DFT (PBEsol) run on (10-10) SiGe surface (P63mc, hexagonal), H-terminated 6.8 Å slab finished: surface energy γ relative to the bulk crystal and gas-phase H2 = 0.238 J/m2
DFT (PBE) run on (11-20) R8 Ge surface, H-terminated 17.3 Å slab (remark: doubtful: it includes the strain energy of another functional's geometry) finished: surface energy γ relative to the bulk crystal and gas-phase H2 = 0.317 J/m2
DFT (PBE) run on (10-10) wurtzite SiC surface, H-terminated 13.4 Å slab finished: surface energy γ relative to the bulk crystal and gas-phase H2 = -0.046 J/m2